compound & symmetry & case & theory & remark & result \\
\hline
Mn4Al3As3TeSe3 & Pmn21 & - & r²SCAN+U & - & mass per unit volume 4.19 g/cc \\
PbGe$_{2}$I$_{6}$ & #148 & - & r²SCAN+rVV10 & - & heat of formation -0.44 eV atom⁻¹ \\
TiZn$_{4}$ intermetallic & #166 & - & r²SCAN & - & maximum magnetic moment on an individual atom 0.66 μ_B; μ_0M_s 0.00 T; modulus of the electron spin polarization P(E$_{F}$) 0.00 %; E(lowest non-FM order) − E(FM) -12 meV per magnetic atom \\
TiHf$_{2}$SiO$_{8}$ & #82 & - & r²SCAN & without LO-TO splitting & highest-frequency Γ mode without LO–TO splitting 870 cm-1 \\
potassium barium bismuth oxide (KBaBi$_{2}$O$_{6}$) & #225 & - & r²SCAN & - & heat of formation -1.66 eV atom⁻¹ \\
BF$_{13}$SOC$_{2}$ & #1 & gap: G0W0 & derived from HSE06, and from the Bethe-Salpeter equation (on r²SCAN's bands, from G0W0's gap), with any spin-orbit correction & - & excitation energy of the lowest optically active exciton, including any spin-orbit correction 6.19 eV \\
Mn2HF3 & P4/nmm & - & r²SCAN+U & - & heat of formation -2.14 eV atom⁻¹ \\
Sr$_{4}$LaIr intermetallic & #87 & - & r²SCAN & - & magnetization M 0.00 μB per atom \\